With GGA-PBE, we obtain for LuCu₂InO₄ (P-3m1, no. 164) (remark: doubtful) an enthalpy of formation of -1.7 eV per atom. With GGA-PBE, we obtain for SnCdO₂ (I4mm, no. 107) a mean atomic volume of 19 A^3/atom. Calculations on Cd3GaN (Pm-3m) with GGA-PBEsol yield a bulk modulus K of 74 GPa. Calculations on magnesium germanium nitride (R-3m, no. 166) (under uniaxial strain of +0.8% in the [0001] direction) with GGA-PBE yield a lowest ω_opt(Γ) (< 0 if imaginary) of 198.7 cm-1, a one-third of the trace of the high-frequency dielectric tensor of 6.414, a static refractive index n(0) averaged over directions of 2.533 and an extraordinary minus ordinary refractive index of -0.210.